WMo3SeTe7 [Pm] | r2SCAN+rVV10 | near-Fermi-level density of states (DOS, window half-width ≈ 0.4 eV) 0.273 states/eV per atom
W3MoGeSi7 [Cm] | optB88-vdW | near-Fermi-level density of states (DOS, window half-width ≈ 0.4 eV) 0.142 states/eV per atom
Be12Ti [#139] | PBEsol | near-Fermi-level density of states (DOS, window half-width ≈ 0.4 eV) 0.219 states/eV per atom
Ru3RhAl4 [#229] | vdW-DF-cx (remark: doubtful) | near-Fermi-level density of states (DOS, window half-width ≈ 0.4 eV) 0.640 states/eV per atom
WTiO4 [#14] | LAK | near-Fermi-level density of states (DOS, window half-width ≈ 0.4 eV) 0.526 states/eV per atom
Nb6AlSiC4 [P-6m2], +1.5% shear strain between [11-20] and [1-100] | r2SCAN | near-Fermi-level density of states (DOS, window half-width ≈ 0.4 eV) 0.362 states/eV per atom | strain energy E_s 1.122 meV per atom | σ_shear 1.803 GPa
MoSeTe [#11], -1.6% (001) biaxial strain | PBE+D3(BJ) | near-Fermi-level density of states (DOS, window half-width ≈ 0.4 eV) 0.320 states/eV per atom | strain energy E_s 5.451 meV per atom | average in-plane normal stress (+ tensile, − compressive) -2.313 GPa
Ba3HfPb2O9 [#123] | PBEsol (remark: doubtful) | near-Fermi-level density of states (DOS, window half-width ≈ 0.4 eV) 0.053 states/eV per atom
Pd5Hg [#156], +1% (11-20) biaxial strain | r2SCAN+rVV10 (remark: doubtful) | near-Fermi-level density of states (DOS, window half-width ≈ 0.4 eV) 1.189 states/eV per atom
Ti2Nb3VN6 [#8], -3% (001) biaxial strain | PBE | near-Fermi-level density of states (DOS, window half-width ≈ 0.4 eV) 0.436 states/eV per atom | strain energy E_s 34.83 meV per atom | average in-plane normal stress (+ tensile, − compressive) -18.41 GPa
Mo3ReS5Se3 [#156] | GFN1-xTB (tight binding) (remark: doubtful: it relaxed to a cell whose proportions differ from the given one's by over 8%) | near-Fermi-level density of states (DOS, window half-width ≈ 0.4 eV) 0.300 states/eV per atom
Al2NP [#156] | PBE+D3 | near-Fermi-level density of states (DOS, window half-width ≈ 0.4 eV) 0.156 states/eV per atom
MoWN2 [#187], P-6m2 ordering, 8% unlike pairs | WC | near-Fermi-level density of states (DOS, window half-width ≈ 0.4 eV) 0.562 states/eV per atom
Mo3ReS7Te [#8], +1.5% (100) biaxial strain | PBE+D3(BJ) | near-Fermi-level density of states (DOS, window half-width ≈ 0.4 eV) 0.248 states/eV per atom | strain energy E_s 5.201 meV per atom | average in-plane normal stress (+ tensile, − compressive) 3.046 GPa
CoNi4Si10 [I4/mmm] | LDA | near-Fermi-level density of states (DOS, window half-width ≈ 0.4 eV) 0.238 states/eV per atom
Ir11Ni [#187], +1.2% [1-100] uniaxial strain | LDA | near-Fermi-level density of states (DOS, window half-width ≈ 0.4 eV) 1.319 states/eV per atom
TaNbN2 [#156], external pressure of 5 GPa | revTPSS | near-Fermi-level density of states (DOS, window half-width ≈ 0.4 eV) 0.291 states/eV per atom
RuCo3Si8 [#12], external pressure of 5 GPa | LDA | near-Fermi-level density of states (DOS, window half-width ≈ 0.4 eV) 0.414 states/eV per atom
Al8O8TeSe3 [#12], external pressure of 7.5 GPa | PBE (remark: doubtful) | near-Fermi-level density of states (DOS, window half-width ≈ 0.4 eV) 0.043 states/eV per atom
Ta3Nb5N8 [#156], -3% (0001) biaxial strain | r2SCAN | near-Fermi-level density of states (DOS, window half-width ≈ 0.4 eV) 0.066 states/eV per atom | strain energy E_s 52.35 meV per atom | average in-plane normal stress (+ tensile, − compressive) -26.78 GPa
Si8C7Ge [#6], ε = +2.25% along [001], all other strain components zero | PBE | near-Fermi-level density of states (DOS, window half-width ≈ 0.4 eV) 0.087 states/eV per atom | strain energy E_s 6.309 meV per atom | uniaxial stress (+ tensile, − compressive) 7.689 GPa
C36 Laves phase TiCo2 | optB86b-vdW | near-Fermi-level density of states (DOS, window half-width ≈ 0.4 eV) 1.392 states/eV per atom | spin polarisation of the electronic states near the Fermi level -7.12 % | largest single-site spin moment (m_max) 0.274 Bohr magnetons
Ta2NbCo9 [#123], external pressure of 5 GPa | PBEsol | near-Fermi-level density of states (DOS, window half-width ≈ 0.4 eV) 1.018 states/eV per atom
TaNb4VN6 [#174], -1% [1-100] uniaxial strain | r2SCAN | near-Fermi-level density of states (DOS, window half-width ≈ 0.4 eV) 0.198 states/eV per atom | strain energy E_s 1.543 meV per atom | uniaxial stress (+ tensile, − compressive) -4.233 GPa